Computed values

Formula  Symmetry  System  Method  Remark  Result
Zr$_8$Au (001) surface  I4/mmm  d$_{slab}$ = 8.4 Å  DFT-r2SCAN  -  work function 3.6 eV
Ni$_6$Au$_2$Sn$_9$Pb$_3$  Pm  -  DFT-r2SCAN  -  volume 21 Å³ per atom
Ba2Au3Ga4Ge  C222  -  MS-PBEl  -  density of states within about 0.4 eV of the Fermi level 0.477 states/eV per atom
ordered PbS$_{0.2}$Se$_{0.8}$ (001) surface  I4/m  d$_{slab}$ = 12.1 Å  DFT-HSE06  doubtful: it includes the strain energy of another functional's geometry  surface energy 0.1 J/m²